hexagonal ordered W0.75Mo0.25S2 (P-6m2, No. 187) was studied in PBE+D3(BJ), where its me* equals 0.56 m_0.
Within DFT-LDA, monoclinic MnCd2Te3 (Cm, No. 8) (+1% [010] uniaxial strain) is found to have a me* of 0.13 m_0.
trigonal Al3Ga3P2As4 (P3m1, No. 156) (strained +1.12% in shear between [1-100] and [0001]) was studied in GGA-PBEsol (remark: doubtful), where its me* equals 0.10 m_0.
Sc2In3AlN6 (Pmm2) was studied in GGA-PBEsol, where its me* equals 0.14 m_0.
cubic CuNa3Br4 (P-43m, No. 215) was studied in GGA-PBE, where its me* equals 0.35 m_0.
Within GGA-PBE, perovskite mercury titanate (R-3c, No. 167) (+2% axial strain along [1-100] at fixed cross-section) is found to have a me* of 0.43 m_0.
Within GGA-PBEsol, monoclinic Al2CdSe2Te2 (C2, No. 5) is found to have a me* of 0.19 m_0.
rhombohedral zinc germanium nitride (ZnGeN2) (R-3m, No. 166) was studied in GGA-PBE, where its me* equals 0.43 m_0.